{"formula": "cubic CuNi₄U", "sg": "#216", "xc": "DFT (r2SCAN)", "net magnetic moment μ [Bohr magnetons per atom]": 0.14}
{"formula": "Sc4SeS2", "sg": "R-3m", "xc": "DFT (r2SCAN)", "net magnetic moment μ [Bohr magnetons per atom]": 0.00}